At the DFT-PBE level, Li4Tl2BiSb [R-3m, rhombohedral] shows a net magnetic moment μ of 0.00 μ_B/atom.